Computed values

According to ωB97M-V//r²SCAN+rVV10, ZnEt2 adsorbed on chlorinated α-Al2O3(0001), with 5.1 terminal Cl and 5.1 bridging OH per nm² (coverage 0.73 per nm², intact) (remark: not checked against measurements) has an E_slab+ads − E_slab − E_ads,free of -0.37 eV.
At the HSE level, a S–Y defect pair (SO–YHf) in monoclinic hafnium dioxide (charge 0, spin 1/2, on the O site with 3 Hf at a mean 2.08 Å, about C1 symmetry, nucleus: Y with 6 O at 2.16 to 2.32 Å and 1 S at 2.90 Å, part of the defect, 2.9 Å from the atom with the most spin) (remark: this charge is never the stable one) shows a net spin within the atom's Voronoi cell of 0.021 electrons, a s contribution to the site's PAW-sphere spin magnetisation of 0.001 electrons, a PAW-sphere p spin population of the atom of 0.008 electrons, a Nd↑ − Nd↓ in the atom's PAW sphere of 0.012 electrons and a Nf↑ − Nf↓ in the atom's PAW sphere of 0.002 electrons.
According to ωB97M-V/SMD//B3LYP-D4, the reaction H3PO4(aq) + Zr(OH)3(OZrF2(OH))(aq) → ZrF2(OH)(OP(O)(OH)2)(aq) + Zr(OH)4(aq) (undissociated solutes at 1 mol L⁻¹ in pure water, no explicit solvent molecules) (remark: checked against only a few measurements) has a change in Gibbs energy on reaction at 25 °C of -12.7 kJ/mol and a ΔE_rxn (electronic) of 4.5 kJ/mol.
According to DD-RSH-CAM, B on P's site in InAl3P4 [P-43m] (an ordered alloy) (remark: a further charge may be stable) has a lowest stable charge state of -2 e.
At the HSE06-D3(BJ) on r²SCAN+rVV10 geometries level, a HfSSe/GaSe van der Waals bilayer in AbbA BaC stacking, upper HfSSe layer with S facing GaSe, Se facing vacuum and Hf in between (site order bottom to top, uppercase = anion, coherently strained layers) (remark: not checked against measurements) shows a potential step ΔV (upper minus lower vacuum) of -65.1 mV.
According to r²SCAN on HSE06 geometries, a P–Ti defect pair (PSi–TiHf) in zircon-type hafnium orthosilicate (charge -1, spin 1, about Cs symmetry, nucleus: P with 4 O at 1.51 to 1.56 Å, part of the defect, 3.17 Å from the atom with the most spin) has a net spin within the atom's Voronoi cell of 0.004 electrons.
At the LAK on r²SCAN geometries level, an In atom (bonded to 6 O at 2.17 to 2.42 Å) in amorphous In-Zn mixed oxide with a molar In-to-Zn ratio of 2:1 (quenched sample no. 6, free of defects) (remark: such values missed their lab check, which had only other elements; a learned potential made the glass) shows a quadrupole coupling constant C_Q of ¹¹⁵In of 218 MHz.
At the ωB97M-V//ωB97X-D3(BJ) level, the gas-phase dissociative ionization e⁻ + Si(NMe2)3(OEt) → Si(NMe2)2(OEt) + NMe2⁺ (rearranged) + 2 e⁻ (remark: not checked against measurements) shows a thermochemical threshold at 0 K of 10.14 eV.
At the HSE06-D3(BJ)//r²SCAN+rVV10 with a CCSD(T) cluster correction level, the reaction O-SiH2(NEt2)* + NH3 → O-SiH(NH2)(NEt2)* + H2 (co-reactant's ligand exchange; following O-H* + SiH2(NEt2)2 → O-SiH2(NEt2)* + HNEt2; the grafted Si is bonded to one O of the surface) on α-cristobalite SiO2(101) with 4.9 single silanols per nm² (1.63 nm² cell) (remark: r2SCAN+rVV10 missed its lab check on barriers; a higher saddle may lie on the way) shows a reaction barrier with respect to the adsorbed initial state of 1.64 eV, a barrier height measured from the separated reactants of 0.95 eV and a reverse barrier height measured from the adsorbed product state of 1.71 eV.
According to GGA-PBEsol, the band of the symmetric C-H stretch of CH3 bonded to C (2 modes per cell) at the reacting site before the step ZnEt* → Zn* + Et* (earlier: ZnEt2 dissociates at its bond to Et) on pristine Ru(0001) (cell area 1.0 nm²) has an average length of the stretching bonds of 1.106 Å.
At the DD-PBE0 on HSE06 geometries level, Cd at a substitutional site (CdC) in cubic diamond (carbon) (charge -1, spin 1/2, about C3v symmetry, nucleus: C with 4 C at 1.49 to 1.56 Å, 1.49 Å from the atom with the most spin, mean of 3 alike) shows a ¹³C Fermi contact term a of -17.9 MHz, a ¹³C anisotropic hyperfine parameter b (A∥ = a + 2b) of 1.05 MHz and a net spin within the atom's Voronoi cell of 0.000 electrons.
At the CCSD(T)//ωB97X-D3(BJ) level, the gas-phase dissociative ionization e⁻ + GeMe2(OMe)2 → GeMe(OMe)2 + CH3⁺ + 2 e⁻ (remark: not checked against measurements) shows a thermochemical threshold at 0 K of 13.33 eV.